At the HSE06 level, a silicon vacancy near the interface between SiO$_2$ and Si(001) in model 3 (2.1 Å into the Si from interface 1, at a site bonded to 4 Si) (remark: one site in one model; the defect moves or rebonds away from this site; includes a wider rearrangement of the stack; its rebonding leaves an atom further out short of a bond; this method missed its lab check) shows a vertical CTL (-1 → 0) referenced to the Si VBM of 0.25 eV, a relaxation energy after the vertical transition from charge -1 to 0 of 0.48 eV and an offset ΔQ of the potential energy minima in the configuration coordinate diagram, 0/-1 of 3.0 amu^½ Å.
At the HSE06 level, a Si vacancy near the interface in a HfO$_2$/SiO$_2$/Si(110) stack (4.4 Å into the Si from interface 1, the upper (110) face of Si against SiO2, at a site bonded to 4 Si) (remark: one site in one model; a nearby site is lower; a lower state of another sort isn't counted; this method missed its lab check) shows a vertical CTL (0 → -1) referenced to the Si VBM of 1.01 eV, a relaxation energy after the vertical transition from charge 0 to -1 of 0.28 eV, a vertical CTL (-1 → 0) referenced to the Si VBM of 0.32 eV, a relaxation energy after the vertical transition from charge -1 to 0 of 0.41 eV and an offset ΔQ of the potential energy minima in the configuration coordinate diagram, 0/-1 of 9.5 amu^½ Å.
At the HSE06 level, near-interface V_O in a Hf$_{0.5}$Zr$_{0.5}$O$_2$/SiO$_2$/Si(001) heterostructure (3.6 Å into the amorphous Hf0.5Zr0.5O2 from interface 2, the first interface of SiO2 with Hf0.5Zr0.5O2, at a site bonded to 1 Hf + 3 Zr) (remark: one site in one model; one charge is only metastable; the glass itself may hold the carrier; the defect moves or rebonds away from this site; a nearby site is lower; a lower state of another sort isn't counted; not converged with the cell's size; a lower structure may be missing; this method missed its lab check; includes rebonding) shows a vertical CTL (+2 → +1) referenced to the Si VBM of 2.05 eV and an offset ΔQ of the potential energy minima in the configuration coordinate diagram, +2/+1 of 13.0 amu^½ Å.
According to HSE06, interstitial Si near the interface of Si4O5N2 on Si(001) (4.4 Å into the amorphous Si4O5N2 from interface 1, bonded to 1 N + 1 O at charge +2, bonded to 1 H + 1 N + 1 O + 1 Si at charge 0) (remark: one site in one model; one charge is only metastable; the defect moves or rebonds away from this site; this method missed its lab check; includes rebonding) has a vertical CTL (+1 → 0) referenced to the Si VBM of 1.39 eV, a relaxation energy after the vertical transition from charge +1 to 0 of 3.12 eV and an offset ΔQ of the potential energy minima in the configuration coordinate diagram, +1/0 of 22.8 amu^½ Å.